Calculated properties

[r2SCAN+D3(BJ)-ATM] Hf₂SiGe₃N₈ (C2/m, No. 12): energy of mixing from Si3Ge3N8 and Hf3Ge3N8 in the R-3m structure = 114.6 meV/atom